Task: estimate the HSE06@PBE result for lonsdaleite (C) [P63/mmc] (+2% biaxial strain in the (0001) plane, other dimensions held).
Answer: calculated energy gap 4.48 eV
Experiment gives unstrained C (diamond, Fd-3m) a band gap of 5.48 eV (CVD).

Q: What does SevenNet-l3i5 (machine-learned potential) give for LiNaSe$_2$ [P3m1, No. 156] (remark: without LO-TO splitting)?
A: The highest phonon wavenumber at q = 0 (without LO–TO splitting) is 263 cm⁻¹.

Q: What does DFT-PBE give for Ba4PbZr5O15 [Cmmm] (remark: without LO-TO splitting)?
A: The highest phonon wavenumber at q = 0 (without LO–TO splitting) is 746 cm⁻¹.

Task: estimate the DFT-PBE result for τ-AlMn.
Answer: volume per atom 13.2 Å^3/atom

Task: estimate the DFT-PBE result for Ni$_5$Pt [P2/m, No. 10] ([010] axis strained uniaxially by +2.25%).
Answer: a-axis lattice constant 4.349 Å, b lattice parameter 2.664 Å, lattice constant c 6.182 Å, ρ$_{calc}$ 11.33 g cm⁻³, mean NN distance 2.494 Å and d$_{min}$(Ni–first shell) 2.466 Å

Task: estimate the PET-MAD-S 1.6 (machine-learned potential) result for AlP$_4$Y$_3$ [Pm-3m, No. 221].
Answer: Voigt–Reuss–Hill shear modulus 49.81 GPa, E$_{Hill}$ 123.9 GPa, elastic stiffness constant C$_{11}$ 191.9 GPa, elastic stiffness constant C$_{12}$ 24.78 GPa, elastic stiffness constant C$_{44}$ 34.75 GPa and Hill-averaged Poisson ratio 0.243

Q: What does DFT-PBEsol give for HfO$_8$Ti$_2$Zr [C222, No. 21] ([001] axis strained uniaxially by +1.2%)?
A: The a-axis lattice constant is 5.462 Å, the b lattice parameter is 10.04 Å, the lattice constant c is 5.561 Å, the ρ$_{calc}$ is 5.371 g cm⁻³, the mean NN distance is 1.979 Å and the d$_{min}$(Zr–first shell) is 2.029 Å.

Q: What does SCAN give for NbO$_4$Ti [R-3m, No. 166]?
A: The electronic density of states near the Fermi level (within about 0.2 eV) is 0.643 states/eV per atom, the spin polarization ratio near the Fermi energy is 99.97 % and the largest atomic spin magnetic moment is 0.593 Bohr magnetons.